DFT results

AbC CbA-stacked bilayer PtSe2 with antiparallel layer orientation (vertical pressure P_z = 1 GPa, site labels in bottom-up order, uppercase anions) was studied in r2SCAN+rVV10 (remark: not checked against measurements), where its total energy (enthalpy) minus that of the AbC AcB stacking equals 171.40 meV per unit cell and its interlayer distance between facing atomic planes equals 3.652 Å.
Within ωB97M-V with measured sublimation enthalpies and rev-vdW-DF2's formation energy of the solid, the reaction 2 Co(iPr-dad)2(g) + 9 Al(N(CH3)2)3(g) → Co2Al9(s) + 14 CH3CHCH2(g) + 35 HCN(g) + 71/2 H2(g) + 9 CH4(g) (iPr-dad: 1,4-diisopropyl-1,4-diazabutadiene) (remark: this method missed its lab check) is found to have a reaction enthalpy at 298 K of 59.29 eV.